* K2BaMnV2O8 (P-3m1), neutral V vacancy, 28-atom cell: r2SCAN+rVV10 net spin magnetisation per cell 5 Bohr magnetons